First-principles data

Q: What does TASK give for an O vacancy with added H near the interface of orthorhombic Hf$_{0.5}$Zr$_{0.5}$O$_2$(100) on amorphous SiO$_2$ (orthorhombic Hf$_{0.5}$Zr$_{0.5}$O$_2$ side, distance to interface 1 = 5.9 Å) (remark: one site in one model; shallow levels aren't counted; the passivant doesn't stay bonded at the defect; a nearby site is lower; a lower state of another sort isn't counted; its depth differs with its charge)?
A: The favored charge state at E$_F$ = E$_V$ of orthorhombic Hf$_{0.5}$Zr$_{0.5}$O$_2$ is 3 e and the lowest-energy charge state with the Fermi level at the conduction-band minimum of orthorhombic Hf$_{0.5}$Zr$_{0.5}$O$_2$ is -1 e.

Task: estimate the hybrid DFT (HSE06) result for an O-vacancy defect near the Hf$_{0.5}$Zr$_{0.5}$O$_2$(100) (orthorhombic)/Al$_2$O$_3$ (amorphous) interface (depth 2.8 Å into o-Hf$_{0.5}$Zr$_{0.5}$O$_2$ measured from interface 2, 2 Hf + 2 Zr coordination) (remark: one site in one model; shallow levels aren't counted).
Answer: favored charge state at E$_F$ = E$_V$ of orthorhombic Hf$_{0.5}$Zr$_{0.5}$O$_2$ 2 e and lowest-energy charge state with the Fermi level at the conduction-band minimum of orthorhombic Hf$_{0.5}$Zr$_{0.5}$O$_2$ -2 e